With rMS-RPBEl, we obtain for Sc2GaC (space group R3m, rhombohedral) a density of states within about 0.2 eV of the Fermi energy of 0.505 states/eV per atom and a mean Fermi velocity ⟨vF⟩ of 3.199 10⁵ m/s. Calculations on RhNi (space group P4/mmm, tetragonal) with r²SCAN+SOC yield a density of states within about 0.2 eV of the Fermi energy of 1.456 states/eV per atom. With PBEsol, we obtain for luzonite Cu3AsS4 (+3% strain applied along the [100] axis) a density of states within about 0.2 eV of the Fermi energy of 0.198 states/eV per atom, an E_strained − E_unstrained of 2.953 meV atom⁻¹ and a uniaxial stress (tension positive) of 1.801 GPa. With r²SCAN, we obtain for SrMg2InZn (space group I4mm, tetragonal) (fixed SrMg2InSn cell) a density of states within about 0.2 eV of the Fermi energy of 0.608 states/eV per atom, a direction-averaged ωp of 5.710 eV, a Drude ħω_p (ab-plane component) of 5.508 eV, a ħω_p,c of 6.092 eV, a product of resistivity and electron mean free path, averaged over directions of 11.59 10⁻¹⁶ Ω m² and an in-plane ρλ product of 11.54 10⁻¹⁶ Ω m². With HSE06, we obtain for NbAl4 (space group R-3m, rhombohedral) a density of states within about 0.2 eV of the Fermi energy of 0.394 states/eV per atom. Calculations on CaMgZn2In (space group I-4m2, tetragonal) (fixed CaMgZn2Al cell) with PBEsol yield a density of states within about 0.2 eV of the Fermi energy of 0.463 states/eV per atom. With HSE06, we obtain for W2Ti (space group Cmmm, orthorhombic) a density of states within about 0.2 eV of the Fermi energy of 0.899 states/eV per atom. Calculations on Ga2NSb (space group Pmc21) (at 8 GPa) with PBEsol yield a density of states within about 0.2 eV of the Fermi energy of 0.229 states/eV per atom. With r²SCAN, we obtain for RhCu7 (space group Fm-3m, cubic) a density of states within about 0.2 eV of the Fermi energy of 0.437 states/eV per atom. With r²SCAN, we obtain for C15 ZrCr2 a density of states within about 0.2 eV of the Fermi energy of 0.624 states/eV per atom. Calculations on Y2C electride (space group R-3m) (+1.6% biaxial strain in the (0001) plane, other dimensions held) with PBEsol yield a density of states within about 0.2 eV of the Fermi energy of 0.971 states/eV per atom, a mean Fermi velocity ⟨vF⟩ of 2.133 10⁵ m/s, an E_strained − E_unstrained of 6.883 meV atom⁻¹ and a direction-averaged in-plane stress σip (positive for tension) of 2.964 GPa. Calculations on V4FeW3 (space group Im-3m, cubic) ([110], [001] shear strain component = +3.6%) with r²SCAN+rVV10 yield a density of states within about 0.2 eV of the Fermi energy of 0.473 states/eV per atom. With r²SCAN+SOC, we obtain for Zr4C3N (space group Cmmm, orthorhombic) a density of states within about 0.2 eV of the Fermi energy of 0.174 states/eV per atom. With HISS, we obtain for PtAsTe (space group Pmn21, orthorhombic) a density of states within about 0.2 eV of the Fermi energy of 0.420 states/eV per atom. Calculations on AgGa2BiSe2 (space group I-4m2) with PBEsol yield a density of states within about 0.2 eV of the Fermi energy of 0.152 states/eV per atom. Calculations on CuNiSb (space group P4/nmm) with LDA yield a density of states within about 0.2 eV of the Fermi energy of 0.610 states/eV per atom. With PBEsol+SOC, we obtain for YMn2Ga2C (space group P4/mmm, tetragonal) (-3% strain applied along the [100] axis) a density of states within about 0.2 eV of the Fermi energy of 0.603 states/eV per atom, a max. atomic spin moment ms of 1.580 Bohr magnetons and a highest atom-resolved orbital moment mL in absolute value of 0.017 Bohr magnetons. Calculations on TiMn2Ga (space group Fm-3m, cubic) with PBEsol (remark: doubtful) yield a density of states within about 0.2 eV of the Fermi energy of 0.557 states/eV per atom, a mean Fermi velocity ⟨vF⟩ of 1.937 10⁵ m/s, a near-EF spin polarization of -84.94 % and a max. atomic spin moment ms of 1.766 Bohr magnetons. With HSE06, we obtain for Sr2AuAl (space group R3m, rhombohedral) (fixed Sr2PdAl cell) a density of states within about 0.2 eV of the Fermi energy of 0.757 states/eV per atom and a mean Fermi velocity ⟨vF⟩ of 4.150 10⁵ m/s. Calculations on PdCu2In (space group P4/mmm, tetragonal) with HSE06 yield a density of states within about 0.2 eV of the Fermi energy of 0.285 states/eV per atom and a mean Fermi velocity ⟨vF⟩ of 10.55 10⁵ m/s. With HISS+SOC, we obtain for Y3AsTe2 (space group P-3m1) (+1.5% biaxial strain in the (0001) plane) a density of states within about 0.2 eV of the Fermi energy of 0.381 states/eV per atom, an E_strained − E_unstrained of 4.190 meV atom⁻¹ and a direction-averaged in-plane stress σip (positive for tension) of 1.596 GPa. Calculations on D022 TaNi3 (space group I4/mmm, tetragonal) ((100) in-plane biaxial strain of -2.4%) with HSE06 yield a density of states within about 0.2 eV of the Fermi energy of 0.266 states/eV per atom, a mean Fermi velocity ⟨vF⟩ of 6.305 10⁵ m/s, an E_strained − E_unstrained of 14.63 meV atom⁻¹ and a direction-averaged in-plane stress σip (positive for tension) of -8.572 GPa. Calculations on Ta2NbWCu2 (space group Cmmm, orthorhombic) (fixed Ta2NbWRu2 cell) with PBEsol yield a density of states within about 0.2 eV of the Fermi energy of 0.627 states/eV per atom, a direction-averaged ωp of 3.931 eV and a product of resistivity and electron mean free path, averaged over directions of 13.24 10⁻¹⁶ Ω m². With r²SCAN, we obtain for WTaN2 (space group P3m1, trigonal) a density of states within about 0.2 eV of the Fermi energy of 0.745 states/eV per atom, a mean Fermi velocity ⟨vF⟩ of 2.760 10⁵ m/s, a direction-averaged ωp of 3.992 eV, a Drude ħω_p (ab-plane component) of 4.305 eV, a ħω_p,c of 3.277 eV and a product of resistivity and electron mean free path, averaged over directions of 10.36 10⁻¹⁶ Ω m². Calculations on nickel monosilicide (space group Pmmn, orthorhombic) with LDA yield a density of states within about 0.2 eV of the Fermi energy of 0.267 states/eV per atom and a mean Fermi velocity ⟨vF⟩ of 5.988 10⁵ m/s. With PBEsol, we obtain for FeNi7 (space group Fm-3m, cubic) (fixed FePd7 cell) a density of states within about 0.2 eV of the Fermi energy of 1.644 states/eV per atom, a near-EF spin polarization of -79.38 % and a max. atomic spin moment ms of 3.214 Bohr magnetons. With r²SCAN, we obtain for Co2PdPt5 (space group I4/mmm, tetragonal) (-1.2% strain applied along the [001] axis) a density of states within about 0.2 eV of the Fermi energy of 0.775 states/eV per atom, a near-EF spin polarization of -19.08 %, a max. atomic spin moment ms of 2.276 Bohr magnetons and a uniaxial stress (tension positive) of -2.281 GPa. With PBEsol, we obtain for Cu3AsTe4 (space group I-42m, tetragonal) (+1% strain applied along the [100] axis) a density of states within about 0.2 eV of the Fermi energy of 0.383 states/eV per atom, an E_strained − E_unstrained of 0.334 meV atom⁻¹ and a uniaxial stress (tension positive) of 0.404 GPa. With r²SCAN+SOC, we obtain for YZn2Si (space group Amm2, orthorhombic) (fixed YZn2Ga cell) a density of states within about 0.2 eV of the Fermi energy of 0.286 states/eV per atom. Calculations on LaNiGa3 (space group I4mm) with mBEEF yield a density of states within about 0.2 eV of the Fermi energy of 0.475 states/eV per atom. Calculations on MgTiCuPt (space group I-4m2, tetragonal) (fixed MgTiIrPt cell) with PBEsol yield a density of states within about 0.2 eV of the Fermi energy of 0.754 states/eV per atom, a mean Fermi velocity ⟨vF⟩ of 2.785 10⁵ m/s, a direction-averaged ωp of 3.590 eV, a Drude ħω_p (ab-plane component) of 3.799 eV, a ħω_p,c of 3.130 eV and a product of resistivity and electron mean free path, averaged over directions of 12.59 10⁻¹⁶ Ω m². Calculations on InAlPSb (space group R3m) (-2.4% biaxial strain in the (0001) plane) with WC yield a density of states within about 0.2 eV of the Fermi energy of 0.128 states/eV per atom.